Simulation summary

At the r²SCAN level, BaFe2Si [P63/mmc, no. 194] (remark: doubtful) shows an average volume per atom of 22 A^3/atom.
According to r²SCAN, Au12Pb3Sb [Fmm2, no. 42] has a density of 15.36 g/cm³, a mean nearest-neighbor separation of 2.856 angstrom, a cell length a of 9.111 angstrom, a b-axis length of 11.49 angstrom, a lattice parameter c of 12.83 angstrom and a mean distance d_avg of the 12 nearest atoms from the Pb site of 3.252 angstrom.